Calculated properties

single rhodium atom on the (111) face of silver / r2SCAN+rVV10 (remark: this method missed its lab check on metal adatoms) / adatom adsorption energy, E_ads = E(slab+atom) − E(slab) − E(atom): -2.780 eV
aqueous Si-O bond scission in Si(NH2)2(OH)-OSiH3, a silicon oxynitride cluster, by 2 HF, explicit solvation by 3 extra waters, 1 molar etchant in preassociated form, associative channel / PBE0-D3(BJ)/SMD//B3LYP-D4 (remark: this method missed its lab check) / Gibbs free energy of association of the separated reactants into the reactant complex at 25 °C: -14.3 kJ mol⁻¹ / G_rel of the Si–F bond-forming, H-transfer transition state TS1 (25 °C, zero at separated reactants): 14.0 kJ mol⁻¹ / Gibbs energy change from the separated reactants to the first intermediate (adduct) at 25 °C: -42.5 kJ mol⁻¹ / free energy of the second transition state (2 hydrogen transfers) with respect to the isolated reactants at 25 °C: -36.2 kJ mol⁻¹ / ΔG(IM2) relative to isolated reactants (adduct, T = 25 °C): -69.3 kJ mol⁻¹ / ΔG‡ of TS3 for Si–O formation with H transfer at 25 °C, measured from the separated reactants: -22.4 kJ mol⁻¹
formation of surface-bound cyclopentadiene and H* from cyclo[CH2CH2CHCHCH]* on RuAl(110) terminated by both aluminum and ruthenium / rev-vdW-DF2 / TS C···H distance (bond cleavage): 1.53 Å / magnitude of the imaginary vibrational wavenumber at the saddle point, slab kept rigid: 629 cm-1 / transition-state net Bader charge of the adsorbate: -0.63 e / ΔZPE‡ (forward): -0.11 eV
monoclinic zirconia (space group P21/c), complex formed by a Hf atom occupying a Zr lattice site and a native O interstitial (Hf_Zr–O_i), charge +1, spin 1/2, about C1 symmetry, nucleus: Zr with 7 O at 2.07 to 2.27 Å, 3.23 Å from the atom with the most spin / PBEsol on HSE06 geometries (remark: this charge is never the stable one; the isotropic part lacks core polarization) / axial hyperfine parameter b of ⁹¹Zr (defined by A∥ = a + 2b): -0.56 MHz
amorphous In-Ga-Zn-O (In:Ga:Zn = 5:1:3), In atom (bonded to 6 O; 2.56 Å from the defect) at an O vacancy (charge +2; the missing O was bonded to 3 In and 1 Zn; nearest metals Zn at 2.2 Å, In at 2.4 Å, In at 2.5 Å, In at 2.6 Å and In at 3.0 Å) / LAK on r2SCAN geometries (remark: such values missed their lab check, which had only other elements; a learned potential made the glass) / C_Q (e²qQ/h) of ¹¹⁵In: 179 MHz
single chlorine atom on the (100) face of tantalum / r2SCAN+rVV10 / nearest-neighbour distance to Ta at the preferred adsorption site: 2.55 Å / Δz from the clean surface's topmost atom, at the most stable binding site: 2.15 Å / Bader charge at the lowest-energy site: -0.74 e / abs(μ_spin) on the adatom (Hirshfeld, lowest site): 0.00 μB
amorphous In-Ga oxide (In:Ga = 3:1), Ga atom (with a share of the trapped electrons; neighbours O at 1.88, 1.88 and 1.93 Å; nearest metal Ga at 2.56 Å; 1.51 Å from the defect) at an O vacancy (charge 0; the missing O was bonded to 2 In and 2 Ga; nearest metals Ga at 1.5 Å, Ga at 1.7 Å, In at 2.5 Å, In at 2.7 Å and In at 3.6 Å) / DFT (r2SCAN) (remark: a learned potential made the glass) / Δn_s in the atomic sphere relative to the same atom without the defect: 0.09
α-Al2O3 (space group R-3c), Zn on Al's site next to interstitial Cu, in its lowest form at each charge / DFT (r2SCAN) (remark: the supercell may bias an open shell's anisotropy; not checked against measurements) / lowest of the three principal elastic dipole components, charge +1, Fermi level pinned to the VBM (positive = lattice dilation): 14.2 eV / intermediate principal value of the elastic dipole tensor (positive = expansive) for charge state +1, Fermi level at the VBM: 18.6 eV / largest principal elastic dipole component, q = +1, Fermi level referenced to and set at the VBM (positive sign for lattice dilation): 38.5 eV
amorphous In-Ga-Zn-O (In:Ga:Zn = 1:3:2), O atom (bonded to 2 Ga and 1 Zn at 1.82 to 2.04 Å), defect-free, melt-quenched sample 8 / LAK on r2SCAN geometries (remark: such values missed their lab check; a learned potential made the glass) / ¹⁷O quadrupolar coupling constant C_Q: 5.26 MHz
amorphous In-Ga-Zn-O (In:Ga:Zn = 2:3:1), O atom (bonded to 1 In and 2 Ga; 3.97 Å from the defect) at interstitial H (charge +1; as a hydroxyl; nearest metals Ga at 2.5 Å, Zn at 2.6 Å, Zn at 2.8 Å, In at 2.9 Å and In at 2.9 Å) / DFT (r2SCAN) (remark: such values missed their lab check; a learned potential made the glass) / ¹⁷O quadrupolar coupling constant C_Q: 4.98 MHz / asymmetry parameter η of the electric field gradient tensor: 0.38
β-Si3N4(0001) with 6.0 NH2 and 6.0 NH per nm², O atom (in C3NiO3; bonded to C; one of 3 alike) of the adsorbed product of the step Ni(CO)4 → Ni(CO)3* + CO, coverage 0.67 per nm² / HSE06 ΔSCF on r2SCAN+rVV10 geometries (remark: its lab check passed, but had no case like this; the product may have lower forms; less sure, as electrons probably drifted into a level that the hole pulls down) / O 1s BE (vs. E_vac of the adsorbate-free surface, one-point calibration to experiment): 537.61 eV
ZnTe (F-43m) with Cl on 3.12% of the Te sites (5.6×10²⁰ cm⁻³), periodic array of neutral dopants, at the undoped r2SCAN+rVV10 lattice, no spin-orbit coupling / TASK on r2SCAN geometries (remark: not checked against measurements) / shift of the lowest split CBM level upon doping: -0.361 eV / spectral weight (split conduction band edge, lowest level): 58 % / energy shift on doping of the second-lowest component of the split conduction band minimum: 0.104 eV / CB-edge spectral weight in the 2nd-lowest split level: 37 %
In-Zn-O in the amorphous phase (In:Zn at. ratio 1:3), O atom (of those within 4 Å) whose 1s level changes most at an O vacancy (charge +2) / r2SCAN with half a core hole (remark: such values missed their lab check; a learned potential made the glass; some sites include a lasting rearrangement of the glass) / mean O K-edge NEXAFS onset of the 8 sites having 4 Zn as bonded neighbours (threshold of 0.25 Mb, spectra broadened by 1 eV and calibrated to the experimental peak of ZnO): 531.39 eV / E_centroid (O K-edge XAS, 528–548 eV, 1 eV broadening, calibrated to expt. ZnO peak, avg. of 34 sites): 538.57 eV / min E_centroid across 34 sites for O K-edge XAS (528–548 eV, 1 eV broadening, calibrated on the measured ZnO peak): 537.48 eV / center of gravity of the O K-edge absorption spectrum between 528 and 548 eV (broadened by 1 eV, calibrated against the measured peak of ZnO, highest of 34 sites): 539.25 eV / 1σ scatter in the centre of gravity of the oxygen K-edge absorption among 34 sites: 0.36 eV / mean O K-edge absorption centroid energy of the 8 O atoms bonded to 2 In and 2 Zn (window 528–548 eV, broadening 1 eV, energy scale calibrated to the measured peak of ZnO): 538.33 eV
gas-phase protolysis Ir(CH2CHCHCH2)Cp + HI → Ir(CH2CHCHCH2)I + CpH / transition-state theory with Eckart tunneling on PBE0-D3(BJ)//ωB97X-D3(BJ) (remark: the same calculation in ωB97M-V missed its lab check on rates) / base-10 logarithm of the limiting high-pressure rate constant k_∞ in cm³ molecule⁻¹ s⁻¹ at 100 °C: -26.0 / base-10 logarithm of the limiting high-pressure rate constant k_∞ in cm³ molecule⁻¹ s⁻¹ at 200 °C: -23.3 / base-10 logarithm of the limiting high-pressure rate constant k_∞ in cm³ molecule⁻¹ s⁻¹ at 300 °C: -21.6 / base-10 logarithm of the limiting high-pressure rate constant k_∞ in cm³ molecule⁻¹ s⁻¹ at 400 °C: -20.3
amorphous In-Ga-Zn-O (In:Ga:Zn = 4:2:3), Zn atom (bonded to 4 O; 3.45 Å from the defect) at an O vacancy (charge 0; the missing O was bonded to 1 In, 1 Ga and 2 Zn; nearest metals Ga at 1.5 Å, Zn at 1.7 Å, Zn at 2.1 Å, In at 2.4 Å and Zn at 3.4 Å) / LAK on r2SCAN geometries (remark: such values missed their lab check; a learned potential made the glass) / ⁶⁷Zn NQCC (C_Q): 7.0 MHz
cubic boron nitride, Cr atom occupying a B lattice site (CrB), charge +1, spin 1, about Td symmetry, nucleus: B with 4 N at 1.54 to 1.57 Å, 2.62 Å from the atom with the most spin, mean of 12 alike / hybrid DFT (HSE06) (remark: in a test radical the isotropic part was over 25% off the all-electron value) / principal ¹¹B hyperfine coupling constant of smallest magnitude: 5.42 MHz / principal ¹¹B hyperfine coupling constant with the second-largest absolute value: 5.58 MHz / ¹¹B hyperfine tensor eigenvalue of largest magnitude: 10.3 MHz / core polarisation term of the ¹¹B isotropic HFCC: -0.50 MHz
gallium nitride (GaN), complex formed by a Li atom occupying a Ga lattice site and a S atom occupying a N lattice site (LiGa–SN), lowest-energy structure taken separately for each charge / DFT (r2SCAN) (remark: not checked against measurements) / relaxation volume at charge -1, Fermi level at the top of the valence band: 10.7 Å^3 / relaxation volume for q = -1, E_F at the CBM: 5.0 Å^3 / formation energy shift per percent of tensile biaxial (001) strain, q = -1, at E_F = E_V: -167 meV/% / lowest slope of formation energy vs. tensile strain among defect orientations, uniaxial stress along [100], charge -1, Fermi level at the valence band maximum: -63 meV/% / upper limit over orientations of the formation energy vs. tensile strain slope, uniaxial stress along [100], charge -1, Fermi energy at the valence band edge: -53 meV/%
clean Mo(110), band of the bend of CH bonded to two C and O (the higher in wavenumber of 2 such; one mode per cell) at the reacting site after the step AlMe2(OiPr) → AlMe(OiPr)* + Me*, A_cell = 1.1 nm² / r2SCAN+rVV10 (remark: such values missed their lab check in r2SCAN+rVV10; the product may have lower forms) / ν̃_harm: 1346 cm-1
titanium disilicide (TiSi2) (space group Cmcm), Co atom occupying a Ti lattice site (CoTi) / RPBE on r2SCAN geometries (remark: not checked against measurements) / solution energy of Co relative to bulk Co and bulk Ti: 2.21 eV
α-quartz SiO2(0001) with a bare, siloxane-reconstructed surface, etch step (*O)2SiF2 + HF(g) → (*O)SiF3 + *OH (HF breaking the Si-O back bond; once the site has reacted with 2 HF), 1.44 nm² slab model / RPBE//r2SCAN+rVV10 (remark: not checked against measurements) / ΔE_ads prior to reaction (< 0 when bound): -0.01 eV / reaction energy from separated reactants to product: -0.07 eV / reaction energy from separated reactants to product at the most favorable site found: -0.40 eV
BiSbTe3 (space group P2/m), Cr atom occupying a Sb lattice site (CrSb), chemically ordered alloy, elemental reservoirs (Δμ_i = 0 for all species) / hybrid DFT (HSE06) (remark: an unsure finite-size correction; a hybrid suits this metal reservoir poorly; not checked against measurements) / defect formation enthalpy with the Fermi energy at midgap: -0.71 eV / most stable charge state with the Fermi level at midgap: 0.00 e / defect formation energy ΔH_D,q (q = 0, E_F = E_V): -0.71 eV / defect formation energy ΔH_D,q (q = -1, E_F = E_V): -0.32 eV
amorphous In-Ga-Zn-O (In:Ga:Zn = 1:4:1), nearest metal to an H on metal at an O vacancy holding one H (charge -1; with two electrons trapped on metals) / LAK ΔSCF on r2SCAN geometries (remark: not checked against measurements; a learned potential made the glass; without the cell's charged background, about 0.2 eV higher per unit of positive charge; some sites may ionize in a larger cell; some sites include a lasting rearrangement of the glass; most sites are probably less stable than at charge +1) / Ga 2p XPS binding-energy shift from the element's average in the defect-free film (mean over 19 Ga-occupied sites): -0.26 eV / minimum Ga 2p core-level binding-energy shift over 19 Ga sites (relative to the Ga mean in the defect-free film): -0.76 eV / shift in Ga 2p core-electron binding energy (ΔCEBE) from the Ga average of the film without defects, maximum of 19 gallium sites: 0.37 eV / Ga 2p XPS binding energy shift from the gallium average of the defect-free film, mean of the 13 sites coordinated to 3 O and 1 H: -0.24 eV / Ga 2p XPS binding energy shift from the gallium average of the defect-free film, mean of the 6 sites coordinated to 4 O and 1 H: -0.33 eV / Zn 2p XPS binding-energy shift from the element's average in the defect-free film (mean over 6 Zn-occupied sites): -0.01 eV
P42/nmc-phase HfO2 whose cation sites are 6.25% Y and whose anion sites are 3.12% H, zero pressure, one Hf30Y2O62H2 SQS / r2SCAN+rVV10 / effective coordination of H atoms: 2.7 / mean interatomic distance from H to its bonded neighbors: 2.104 Å
Ga-Zn-O in the amorphous phase (Ga:Zn at. ratio 5:1), Ga atom (bonded to 4 O; to 5 O without the defect; 3.33 Å from the defect) at interstitial H (charge +1; as a hydroxyl; nearest metals Ga at 2.4 Å, Ga at 2.5 Å, Ga at 2.5 Å, Zn at 3.0 Å and Ga at 3.1 Å) / HSE06 on r2SCAN geometries (remark: such values missed their lab check; a learned potential made the glass) / C_Q(⁷¹Ga): 8.9 MHz